Computed values

## layer of surface-bound Cl atoms on (021)-oriented ZrSi₂ with silicon termination (unit cell with c < a < b), A = 0.92 nm²
harmonic free energies on RPBE//rev-vdW-DF2 results
remark: not checked against measurements; rough, and ignores reactions; a lower bound, as no denser layer was counted
equilibrium coverage (200 °C, under 10 Pa of Cl2): 9.8 per nm²
equilibrium coverage (300 °C, under 10 Pa of Cl2): 9.8 per nm²
equilibrium coverage (400 °C, under 10 Pa of Cl2): 9.8 per nm²

## perovskite CaTiO3, (111) film at 0% biaxial strain, space group Pmn21, pseudocubic axes a ≤ b ≤ c
DFT-PBEsol results
remark: not checked against measurements; functionals disagree on whether it's polar
mean polar displacement of Ti along a: 0.000 Å
mean polar displacement of Ti along b: 0.037 Å
mean polar displacement of Ti along c: 0.037 Å

## substitutional Si on Cu sites at the (112)[11̄0] symmetric tilt grain boundary of θ-phase CuAl₂, optimal segregation site, A = 0.83 nm² per solute atom
DFT (r2SCAN) results
shortest Si-Cu distance from the solute: 2.37 Å
shortest Si-Al distance from the solute: 2.54 Å
Bader charge of the Si solute: -1.71 e
Voronoi volume of the Si solute: 14.6 Å³

## cobalt (space group P6₃/mmc), free-standing (101̄0) nanofilm (thickness 1.06 nm), 10-atomic-layer slab, both surfaces Co-terminated and cut 0.71 Å above the next layer, T = 300 K, transport along [12̄10], projected onto atomic spheres
DFT-PBEsol results
share of the ballistic conductance (layer 1 from the top): 11.2 %
share of the ballistic conductance (layer 2 from the top): 9.8 %
share of the ballistic conductance (layer 3 from the top): 10.2 %
share of the ballistic conductance (layer 4 from the top): 9.3 %
share of the ballistic conductance (layer 5 from the top): 9.5 %

## 4H-silicon carbide (space group P6₃mc), Pt atom occupying a C lattice site (Pt_C), 4H phase, carbon k position, q = +2, 1×10²⁶ defects/m³, orientation-averaged, no scattering by free electrons or holes
PBEsol (partly with r2SCAN force constants) + T-matrix and Boltzmann transport results
remark: the same calculation in r2SCAN missed its lab check on dopants that give free carriers; the defect's scattering is probably a little low; from a small supercell, whose images affect the defect strongly
lattice thermal conductivity at 300 K (free paths limited by boundaries to 20 nm): 23.0 W/(m K)
lattice thermal conductivity at 300 K (free paths limited by boundaries to 100 nm): 46.5 W/(m K)
lattice thermal conductivity at 300 K (free paths limited by boundaries to 1000 nm): 71.1 W/(m K)

## the gas-phase abstraction BCl3 + SiH3 → BCl2 + SiH3Cl
ωB97X-D3(BJ) results
B-Cl distance (reacting bond in the first reactant): 1.74 Å
B-Cl Mayer bond order (reacting bond in the first reactant): 1.33
Hirshfeld charge on the B in the first reactant: 0.16 e

## gas-phase elimination of the OH⁻ anion from ZrCl(OH)₃⁻ to leave ZrCl(OH)₂
ωB97M-V//ωB97X-D3(BJ) results
remark: not checked against measurements; the ion is at best metastable; a dipole-bound anion wouldn't show in this basis
dissociation energy at 0 K: 3.65 eV

## bare ruthenium(0001), reaction [C3H8N]* + HfCp(NMe2)3 → NMe2* + [C3H8N]Hf(C5H5)(NMe2)2* (HfCp(NMe2)3 = (cyclopentadienyl)tris(dimethylamido)hafnium) at a full inhibitor layer of trimethylamine (bound by NMe3 → C3H8N* + ½ H2; 3.2 per nm²), less one molecule per cell,, supercell area of 1.57 nm²
r2SCAN+rVV10 results
remark: an unconfirmed saddle
Bader charge of the reacting Ru atom at the transition state: 0.04 e
Bader charge of the reacting Hf atom at the transition state: 2.38 e

## a-Ta₂O₅ with a surface OH coverage of 4.7 per nm², reaction O-H* + Ru(tmm)(CO)3 → O-Ru(CO)3(tmm·H)* (Ru(tmm)(CO)3 = tricarbonyl(trimethylenemethane)ruthenium) at a full inhibitor layer of acetylacetone (enol) (bound by Hacac + OH* → C5H7O2* + H2O; 3.1 per nm²), 10 Pa gas pressure, 1.27 nm² cell
transition-state theory on HSE06-D3(BJ)//r2SCAN+rVV10 results
remark: not checked against measurements; one patch of a glass that a learned potential made; the product can fall back, so it assumes a further step that takes 1 s; the slab has a lower form; with estimated vibrations
log10 of the net rate per site in s⁻¹, ignoring competing reactions (150 °C): -16.4
log10 of the net rate per site in s⁻¹, ignoring competing reactions (250 °C): -16.0
log10 of the net rate per site in s⁻¹, ignoring competing reactions (350 °C): -15.7

## (100) face of bare copper, ordered monolayer of the carboxylic acid C9H18O2 (R-COOH → RCOO* + ½ H2, R = octyl)
BEEF-vdW on rev-vdW-DF2 geometries results
remark: not checked against measurements; a small difference, which magnifies errors
reaction energy per added molecule (on going from 3.94 to 4.51 per nm², negative if favourable): -1.9 eV
reaction energy per added molecule (on going from 4.51 to 5.26 per nm², negative if favourable): -0.5 eV

## α-cristobalite SiO₂(101) slab with single (Q3) silanols at a coverage of 4.9 nm⁻², C atom (in C5H13OSi; bonded to H, O and 2 C) of the adsorbed product of the step O-SiMe2(NMe2)* + iPrOH → O-SiMe2(OiPr)* + HNMe2 (earlier: SiMe2(NMe2)2 binds at O-H and loses NMe2 as HNMe2), at a coverage of 0.61/nm²
r2SCAN+rVV10 results
remark: the product may have lower forms
bond length C-H: 1.10 Å
bond length C-O: 1.46 Å
shortest bond length C-C: 1.51 Å
longest bond length C-C: 1.52 Å
height above the adsorbate-free surface's top heavy atom: 2.3 Å

## tantalum phosphide (space group I4₁md), free-standing [110] NW (diameter 0.65 nm), wire stoichiometry Ta₅P₅, 10 atoms in the 1D unit cell, temperature 300 K, axial current flow
PBEsol + non-self-consistent spin-orbit coupling on rescaled r2SCAN geometries results
remark: not checked against measurements; partly reconstructed from the ideal cut
ballistic conductance: 3.32 G₀
ballistic conductance per cross-sectional area: 0.777 ×10¹⁵ S/m²
ratio to the bulk's ballistic conductance per area: 20.4
ratio to the bulk's conductivity (at the same constant relaxation time): 22.4

## clean Si-Co-Si trilayer-terminated CoSi₂(111), Cl atom (bonded to Si and Co of the surface) of reacted MoCl5 (split into Cl3Mo (on Co and Si), Cl (on Co and Si) and Cl (on Si)), at a coverage of 0.91/nm²
r2SCAN+rVV10 results
remark: other products may be lower
bond length Cl-Si (to the surface): 2.11 Å
bond length Cl-Co (to the surface): 2.50 Å
height above the adsorbate-free surface's top heavy atom: 1.7 Å

## HfO₂/GaAs(001) stack (Ga-terminated substrate), Hf atom (bonded to 7 O at 2.02 to 2.47 Å; 6.1 Å into the amorphous HfO2 from the interface) in a stack
hybrid DFT (HSE06) results
remark: one small model of the interface
intrinsic-atomic-orbital (IAO) charge of Hf (ground state): 1.58 e

## w-AlN(0001) capacitor with LaO-terminated LaNiO₃(001) electrodes under short-circuit boundary conditions, 8 cation layers thick, cubic perovskite LaNiO₃ strained to match the film, single domain with abrupt interfaces
PBEsol on r2SCAN+rVV10 geometries results
remark: not checked against measurements; an electrode reconstructed; a band edge is near the Fermi level in r2SCAN+rVV10, so carriers may spill into the film
out-of-plane electric field in the film (negative if it opposes the polarization): -23.3 MV/cm

## LiPt (space group P-6m2), (10-10) top surface, current along [-12-10], single crystal with fully diffuse surfaces
r2SCAN + a Boltzmann size-effect model results
remark: not checked against measurements; its bulk resistivity comes from a calculation that missed its lab check
square-wire resistivity at 295 K (5 nm wide): 9.28 μΩ cm
square-wire resistivity at 295 K (10 nm wide): 6.71 μΩ cm
square-wire resistivity at 295 K (20 nm wide): 5.22 μΩ cm

## aqueous cleavage of the In-O bond of In(OH)2(H2O)-OSn(OH)3 (a cluster model of an oxide of In, Ga, Zn or Sn, such as IGZO or ITO) by OH⁻, 3 more waters included explicitly, 1 mol dm⁻³ etchant, proceeds by hydrolysis
ωB97M-V/SMD//B3LYP-D4 results
remark: this method missed its lab check; includes the metal's uptake of water; the metal may hold too few waters; forms with a further bridge, which can be much lower, were left out
electronic energy of the reactant complex relative to the separated reactants: -218.5 kJ/mol
electronic energy of the transition state relative to the separated reactants (In-O breaks): -169.3 kJ/mol
electronic energy of the product complex relative to the separated reactants: -179.0 kJ/mol

## Mo(NH₃)(CO)₂* → Mo(CO)₂* + NH₃* on the Mo/N-terminated β-Mo₂N(001) surface
r2SCAN+rVV10//rev-vdW-DF2 results
remark: the same calculation in rev-vdW-DF2 missed its lab check; the surface itself rearranges
activation barrier from the adsorbed reactant: 1.39 eV

## monoclinic zirconia, Pd atom occupying a Zr lattice site (Pd_Zr), charge state -2
DFT (r2SCAN) results
remark: such values missed their lab check, which had only other elements
initial-state Zr 3d binding-energy shift from the perfect crystal (one atom 2.9 Å from the defect's centre): -0.27 eV
initial-state Zr 3d binding-energy shift from the perfect crystal (one atom 3.2 Å from the defect's centre): -0.27 eV
initial-state Zr 3d binding-energy shift from the perfect crystal (mean over 2 atoms 3.6 Å from the defect's centre, the 3rd highest in value of 3 sorts there): -0.48 eV
initial-state Zr 3d binding-energy shift from the perfect crystal (one atom 3.6 Å from the defect's centre, the 2nd highest in value of 3 sorts there): -0.40 eV
initial-state Zr 3d binding-energy shift from the perfect crystal (one atom 3.6 Å from the defect's centre, the highest in value of 3 sorts there): -0.32 eV
initial-state Zr 3d binding-energy shift from the perfect crystal (one atom 4.1 Å from the defect's centre, the lower in value of 2 sorts there): -0.64 eV

## the aqueous equilibrium [Ru(HO2)2(H2O)4]⁺ ⇌ [Ru(HO2)2(OH)(H2O)3] + H⁺, ligand, in any protonation state: peroxide
ωB97M-V/SMD//B3LYP-D4 with no outer waters and a literature proton hydration energy results
remark: this method missed its lab check; the method's mean absolute error on like measurements is 4.1 log units
pKa at 25 °C: 6.5
standard Gibbs energy of reaction at 25 °C: 37.3 kJ/mol

## aqueous [Cu(C₄H₄O₆)(H₂O)₃] complex, octahedral, doublet, ligand bound by 1 alcohol OH and 2 carboxyl O, protonated at alcohol O and coordinated alcohol O; ligand, in any protonation state: L-tartrate
ωB97M-V/SMD//B3LYP-D4 with no outer waters results
HOMO energy: -9.766 eV
LUMO energy (may be a diffuse state): -0.571 eV
continuum solvation energy: -261.7 kJ/mol
dipole moment: 22.55 D

## heavily molybdenum-doped ZnO (P63mc, 6.25% of the zinc replaced, 2.6×10²¹ dopant atoms/cm³), periodic charge-neutral doping, pristine r2SCAN lattice constants, SOC not included
LAK on r2SCAN geometries results
remark: not checked against measurements
calculated mean energy of the majority-spin Mo d level in the gap (above the valence band edge): 1.20 eV
calculated bottom of the majority-spin Mo d level in the gap (above the valence band edge): 1.12 eV
calculated top of the majority-spin Mo d level in the gap (above the valence band edge): 1.31 eV
filling of the majority-spin Mo d level in the gap: 100 %
share on Mo of the majority-spin Mo d level in the gap: 73 %

## adsorbed rhodium cluster of 6 atoms on clean monoclinic HfO₂(1̄11), minimum-energy piled-up or vertical arrangement
r2SCAN+rVV10 results
shortest Rh-Rh distance within the cluster: 2.45 Å
shortest distance to a surface O atom: 2.07 Å
net Bader charge on the cluster: 0.13 e
net Hirshfeld spin moment on the cluster: 3.9 μB
adhesion energy against the free cluster frozen in this shape (positive if bound): 7.76 eV

## bixbyite indium oxide, Mn atom occupying an In lattice site (Mn_In), lowest-energy configuration for each charge state
DD-r2SCAN results
remark: the supercell may bias an open shell's anisotropy; not checked against measurements
slope of the formation energy with tensile biaxial strain in the (001) plane (charge +1, Fermi level at the valence band top): 120 meV/%
slope of the formation energy with tensile strain under uniaxial stress along [110] (charge +1, Fermi level at the valence band top, minimum over orientations): 25 meV/%
slope of the formation energy with tensile strain under uniaxial stress along [110] (charge +1, Fermi level at the valence band top, maximum over orientations): 57 meV/%

## O segregants at the asymmetric 52.2° Σ75 (3 4̄ 0)/(2 1̄1 10) grain boundary in fcc Ir, lowest arrangement found, 1.8 solute atoms per nm²
PBEsol + Landauer transport results
remark: the same calculation in r2SCAN missed its lab check on pure metals' clean boundaries; the solute changed the boundary's structure
specific resistance added to the clean boundary's: 0.064 fΩ m²
specific resistance: 0.637 fΩ m²
mean electron reflection probability (incident from the (3 -4 0) grain): 56.9 %
mean electron reflection probability (incident from the (2 -11 10) grain): 56.2 %
Landauer conductance per area: 0.8883 ×10¹⁵ S/m²

## an isolated pair of neutral Lu and Ir atoms, lowest electronic state found, classical scattering by the repulsive part of the potential, Ir striking Lu at rest, by laboratory energy
scalar-relativistic r2SCAN results
remark: not checked against measurements
nuclear stopping cross section (at 210 eV): 522 eV Å²
nuclear stopping cross section (at 630 eV): 1080 eV Å²
nuclear stopping cross section (at 2099 eV): 2220 eV Å²
nuclear stopping cross section (at 6296 eV): 3970 eV Å²

## SiH₂I₂* ⟶ SiH₂I* + I* at the Ni-terminated (100) facet of δ-phase Ni₂Si (lattice constants b < a < c)
harmonic transition-state theory on r2SCAN+rVV10//rev-vdW-DF2 results
remark: the same calculation in rev-vdW-DF2 missed its lab check on barriers; it probably has a faster way to split
log10 of the reaction probability per collision from the gas (300 °C): 0.0

## AsFBr + Br channel of gas-phase AsFBr₂ dissociation
r2SCAN-D4//ωB97X-D3(BJ) results
remark: not checked against measurements
bond dissociation energy at 0 K: 2.77 eV

## bond scission of adsorbed MoOBr₄ that gives MoOBr₃* and Br* on molybdenum (111)
harmonic transition-state theory on optB88-vdW//rev-vdW-DF2 results
remark: the same calculation in rev-vdW-DF2 missed its lab check on barriers; no saddle, as the path falls straight to the products; a reactant or product has no intact minimum; further bonds break past the saddle
log10 of the backward rate constant in s⁻¹ (300 °C, per site at unit coverages): 9.0

## trigonal tellurium (space group P3₁21), Mo in an interstitial position (Moᵢ)
r2SCAN+rVV10 with HSE06 band edges results
remark: a lower state may be missing; a charge may not be stable; this method missed its lab check
highest stable charge: 3 e

## rutile TiO2 with 1 Al for Ti and 1 Ta for Ti in 8 formula units, lowest arrangement found, stress-free, space group Cm
r2SCAN+rVV10 results
remark: not checked against measurements
mean bond length of Ti: 1.950 Å
shortest bond of Ti: 1.829 Å
effective coordination number of Ti: 5.8
largest displacement of Ti from its ideal site: 0.16 Å
mean bond length of Al: 1.919 Å
shortest bond of Al: 1.889 Å

## CH₃CNCH₂(a) → CH₂CNCH₂(a) + H(a) on NiSi(111)-Ni/Si
harmonic transition-state theory on r2SCAN+rVV10//rev-vdW-DF2 results
remark: the same calculation in rev-vdW-DF2 missed its lab check on barriers; the surface itself rearranges
log10 of the backward rate constant in s⁻¹ (300 °C, per site at unit coverages): 2.3